Simulation summary

Within HSE06, pyrite-type SiN₂ is found to have a computed largest Eg near the Fermi energy of 6.859 eV and a computed occupied-unoccupied gap of 6.859 eV. V_F× (site 2 of 4) in orthorhombic gallium fluoride (Cmcm) (supercell of 24 atoms) was studied in OFR2, where its computed largest Eg near the Fermi energy equals 3.462 eV and its computed occupied-unoccupied gap equals 0.070 eV. As measured, undoped GaF3 (rhombohedral, R-3c) has a band gap of 9.6 eV. tetragonal aluminum selenide (I4₁md) was studied in optB88-vdW, where its computed largest Eg near the Fermi energy equals 2.544 eV and its computed occupied-unoccupied gap equals 2.544 eV. In experiments on Al2Se3 (defect wurtzite, P63mc), the band gap is 3.1 eV (300 K). Within r2SCAN+D3(BJ), Hᵢ× in monoclinic BaTiF₅ (C2/c) (supercell of 42 atoms) is found to have a computed largest Eg near the Fermi energy of 2.430 eV and a computed occupied-unoccupied gap of 0.000 eV.